orthorhombic Ti₂Si in Immm, (010) facet
functional: r2SCAN
vacuum work function: 4.65 eV

LaCoSi3 in C2/m, (10-4) surface, no spin
functional: r2SCAN
vacuum work function: 3.80 eV

tetragonal CoCuBe₂ in P4/mmm, (221) facet
functional: r2SCAN
vacuum work function: 4.62 eV

hexagonal LuInZr₂N₂ in P6₃/mmc, (101̄2) facet
functional: r2SCAN
vacuum work function: 3.32 eV